Calculated properties

2H-elemental silver, +0.75% biaxial strain in the (0001) plane by GGA-PBE -> ε_⊥ (normal to the (0001) plane) -0.610 %